Calculated properties

amorphous InGaZnO4 (cooled at 3 K/ps), O atom (bonded to 3 In and 1 Zn at 2.07 to 2.25 Å), defect-free, quenched sample 3
functional: r2SCAN
remark: such values missed their lab check; a learned potential made the glass
quadrupole coupling C_Q of ¹⁷O: -1.74 MHz
field-gradient asymmetry η: 0.41

amorphous phase of In-Ga-Zn-O with 1:4:1 cation stoichiometry, O atom (bonded to 1 In and 3 Ga; 3.87 Å from the defect) at an O vacancy (charge +2; the missing O was bonded to 3 Ga; nearest metals Ga at 2.0 Å, Ga at 2.1 Å, Ga at 2.2 Å, Ga at 2.9 Å and Ga at 3.5 Å)
functional: LAK on r2SCAN geometries
remark: such values missed their lab check; a learned potential made the glass; includes a lasting rearrangement of the glass; the sign means little, as η is near 1
quadrupole coupling C_Q of ¹⁷O: 1.99 MHz

amorphous phase of In-Ga-Zn-O with 1:3:2 cation stoichiometry, O atom (bonded to 2 Ga and 2 Zn; 3.27 Å from the defect) at an O vacancy holding one H (charge -1; as H on metal; the missing O was bonded to 2 Ga and 1 Zn; nearest metals Zn at 1.2 Å, Ga at 1.8 Å, Ga at 2.2 Å, Zn at 3.1 Å and Zn at 3.6 Å)
functional: r2SCAN
remark: such values missed their lab check; a learned potential made the glass; metals trap two of the electrons, and in HSE06 such forms are almost never as stable as charge +1; includes a lasting rearrangement of the glass
quadrupole coupling C_Q of ¹⁷O: 2.28 MHz
field-gradient asymmetry η: 0.78

amorphous phase of In-Ga-Zn-O with 2:1:1 cation stoichiometry, O atom (bonded to 3 In; 3.68 Å from the defect) at interstitial H (charge +1; as a hydroxyl; nearest metals Ga at 2.5 Å, In at 2.6 Å, In at 2.6 Å, Zn at 2.8 Å and In at 2.9 Å)
functional: LAK on r2SCAN geometries
remark: such values missed their lab check; a learned potential made the glass; the sign means little, as η is near 1
quadrupole coupling C_Q of ¹⁷O: -1.78 MHz

amorphous phase of In-Ga-Zn-O with 4:2:3 cation stoichiometry, O atom (bonded to 2 In and 1 Ga; 3.13 Å from the defect) at an O vacancy (charge 0; the missing O was bonded to 1 In, 1 Ga and 1 Zn; nearest metals Ga at 1.5 Å, Zn at 1.6 Å, In at 2.1 Å, In at 3.2 Å and In at 3.4 Å)
functional: r2SCAN
remark: such values missed their lab check; a learned potential made the glass
quadrupole coupling C_Q of ¹⁷O: 4.77 MHz
field-gradient asymmetry η: 0.35

amorphous In-Ga-Zn oxide (In:Ga:Zn = 1:1:2), O atom (bonded to 3 In and 1 Zn at 1.94 to 2.34 Å), defect-free, quenched sample 1
functional: HSE06 on r2SCAN geometries
remark: such values missed their lab check; a learned potential made the glass
quadrupole coupling C_Q of ¹⁷O: -3.03 MHz

amorphous phase of In-Ga-Zn-O with 3:1:2 cation stoichiometry, O atom (bonded to 2 In and 2 Zn; 3.53 Å from the defect) at an O vacancy holding one H (charge +1; as H on metal; the missing O was bonded to 3 In; nearest metals In at 2.0 Å, In at 2.3 Å, In at 2.5 Å, Zn at 3.6 Å and In at 3.7 Å)
functional: HSE06 on r2SCAN geometries
remark: such values missed their lab check; a learned potential made the glass
quadrupole coupling C_Q of ¹⁷O: 0.65 MHz